Calculations on a (100)-oriented surface of Ru2O5 (C2/c) (slab: large) with r²SCAN yield a S adsorption energy (r2SCAN) of -1.43 eV.
Calculations on a (001)-oriented surface of La2Ni2In (P4/mbm) (slab: large) with r²SCAN yield a S adsorption energy (r2SCAN) of -3.65 eV.
With r²SCAN, we obtain for a (0001)-oriented surface of UNiZn (P-62m) (slab: large) a S adsorption energy (r2SCAN) of -3.37 eV.
With r²SCAN, we obtain for a (010)-oriented surface of IrCu3 (Pnma) (slab: large) a S adsorption energy (r2SCAN) of -1.92 eV.
With r²SCAN, we obtain for the (10-14) surface of Ti2CN (R-3m) (slab: large) a S adsorption energy (r2SCAN) of -0.93 eV.
With r²SCAN, we obtain for half-Heusler MgNiBi (F-43m) (remark: −1.68 eV on another face) a S adsorption energy (r2SCAN) of -2.42 eV.
Calculations on a (100)-oriented surface of Pt6Cu5In (P2/m) with r²SCAN yield a S adsorption energy (r2SCAN) of -1.79 eV.
Calculations on a (010)-oriented surface of Mn3Al2B2 (Cmmm) (slab: large) with r²SCAN yield a S adsorption energy (r2SCAN) of -2.68 eV.